Calculated properties

When a substrate-free ZrO2 film 6 cation layers thick, cut parallel to the (100) plane of the monoclinic P21/c crystal (with 1 H2O taken up on each face per 28 Å² cell) is calculated with r2SCAN+rVV10 (remark: not checked against measurements; sensitive to the arrangement of H; the k-mesh can miss a band edge), the bulk-referenced electron affinity (average of the two surfaces) is 2.77 eV.
When a free-standing (100) film of 6 cation layers cut from antipolar orthorhombic (Pbca) HfO2 (indexed on a 10.0 × 5.2 × 5.0 Å cell, in-plane lattice relaxed, with areas as cut, bare) is calculated with HSE06 on r2SCAN+rVV10 geometries (remark: not checked against measurements; the k-mesh can miss a band edge), the bulk-referenced electron affinity (average of the two surfaces) is 2.74 eV.
We ran HSE06 on r2SCAN+rVV10 geometries on a freestanding (100)-oriented Hf0.5Zr0.5O2 thin film 6 cation layers thick, cut from the ferroelectric orthorhombic Pca2_1 phase (polar axis c, Hf and Zr in alternate planes, at -1.5% biaxial strain, bare) (remark: not checked against measurements; the k-mesh can miss a band edge) and found that its electron affinity from the bulk CBM at the positive polar surface is 2.90 eV and its χ (bulk CBM, P⁻ surface) is 3.09 eV.